{"formula": "trigonal N6Nb3Ta2Ti", "sg": "P3m1, no. 156", "case": "(0001)-plane biaxial strain: +1.6%", "xc": "LAK", "DOS within ~0.4 eV of EF [states/eV per atom]": 0.284}